Computed values

crystal; space group; case; method; remark; result
the gas-phase reaction GaMe2F → GaMe2 + F; -; -; PBE0-D3(BJ); not checked against measurements; "BDE_298 551.0 kJ mol⁻¹; reaction entropy at 298 K and 1 bar 133 J/(mol K)"
H2O on α-cristobalite SiO2 (101) with 4.9 OCH3 per square nanometre; -; undissociated, 0.61 molecules/nm²; r2SCAN+rVV10; "not checked against measurements; at best metastable, as a reacted form is lower in r2SCAN+rVV10"; adsorption energy (negative if bound) -0.48 eV
Ru(0001) with adsorbed WF6 and no other surface species or termination layer; -; undissociated, 0.99 molecules/nm²; r2SCAN+rVV10; -; "surface distortion energy 0.15 eV; E_def(adsorbate) 5.07 eV; ΔE_int of the deformed adsorbate and slab -6.51 eV; Ec^nl contribution to E_ads -0.61 eV"
tetragonal (P42/nmc) Hf0.75Zr0.25O2 with uncompensated vacancies on 4.69% of the O sites; -; stress-free, one quasi-random Hf24Zr8O61 cell; r2SCAN+rVV10; not checked against measurements; "bulk modulus (Voigt–Reuss–Hill average) 199 GPa; shear modulus G (VRH) 66 GPa"
gas-phase reaction Hf(NMe2)3(OCH2CF3) → Hf(NMe2)3 + OCH2CF3; -; -; ωB97M(2)//PBE0-D3(BJ); not checked against measurements; BDE_298 528.7 kJ mol⁻¹
amorphous In-Ga-Zn-O (In:Ga:Zn = 3:1:2); -; O atom (bonded to 2 In and 2 Ga at 1.91 to 2.43 Å), quenched structure 7, no defects; r2SCAN with semicore states; "such values missed their lab check; a learned potential made the glass"; ¹⁷O QCC (C_Q) 4.68 MHz
dissociation of adsorbed CH3CH(CH2)OH into adsorbed CH3CH(CH)OH and H on Co(0001); -; -; harmonic transition-state theory on optB88-vdW//rev-vdW-DF2; the same calculation in rev-vdW-DF2 missed its lab check on barriers; "log₁₀ of the forward rate constant kf (s⁻¹) at 200 °C 9.2; log₁₀ of the forward rate constant kf (s⁻¹) at 300 °C 9.9; log₁₀ of the forward rate constant kf (s⁻¹) at 400 °C 10.4; log10(k_rev/s⁻¹) at 300 °C, per site at unit coverages 7.9"
glassy InGaZnO4; -; "In atom (bonded to 5 O; 3.52 Å from the defect) at an O vacancy holding one H (charge +1; as H on metal; the missing O was bonded to 1 In, 1 Ga and 1 Zn; nearest metals In at 1.9 Å, Ga at 2.3 Å, Zn at 2.4 Å, In at 2.8 Å and In at 3.4 Å)"; r²SCAN; "such values missed their lab check, which had only other elements; a learned potential made the glass"; "indium-115 quadrupolar coupling C_Q -173 MHz; EFG asymmetry parameter η 0.59"
Ag; Fm-3m; Pt_Ag at the ISF on the (111) plane; PBEsol on rescaled r2SCAN geometries (VASP); not checked against measurements; "E_seg at the site nearest the fault plane, negative for binding 0.033 eV; segregation energy at the lowest-energy site near the fault (negative = bound) -0.001 eV"
breakup of surface-bound SiHCl2 into an adsorbed SiCl2 fragment and one hydrogen adatom on the scandium/silicon-terminated (010) face of ScSi (c the shortest axis, b the longest); -; -; harmonic transition-state theory on r2SCAN+rVV10//rev-vdW-DF2; "the same calculation in rev-vdW-DF2 missed its lab check on barriers; the path may rise further; only an estimate, as no saddle converged; a reactant or product has no intact minimum; further bonds break past the saddle"; log10(k_rev/s⁻¹) at 300 °C, per site at unit coverages 7.5
C2H6/hydroxylated m-HfO2(-111), OH density 2.3 nm⁻² terminal and 2.3 nm⁻² bridging; -; undissociated, 0.76 molecules/nm²; rev-vdW-DF2//r2SCAN+rVV10; not checked against measurements; adsorption energy (negative if bound) -0.28 eV
the reaction star-C4* → CCC* + C* on Al/Co-terminated CoAl(110); -; star-C4: three bare carbon atoms around a fourth; rev-vdW-DF2; -; "r‡(C–C), breaking bond 2.01 Å; transition-state imaginary-mode wavenumber with immobile slab atoms, sign dropped 416 cm^-1; transition-state net Bader charge of the adsorbate -2.83 e; ΔE_ZPE‡ for the forward reaction -0.05 eV"